Calculated properties

## Co3NiAl4 [Im-3m]
EAM (force field) results
mixing enthalpy with respect to Pm-3m NiAl and Pm-3m CoAl: 32.19 meV atom⁻¹